First-principles data

Q: What does HISS give for H at an O vacancy near the interface of amorphous Al₂O₃ with SnO(001) (in the SnO, 2.7 Å away from interface 1) (remark: one site in one model; one charge is only metastable; the passivant doesn't stay bonded at the defect; includes a wider rearrangement of the stack; an unsure charge correction; the same calculation in HSE06 missed its lab check)?
A: The (+2/+1) charge transition level above the VBM of SnO is 0.88 eV and the (+1/0) charge transition level above the VBM of SnO is 2.71 eV.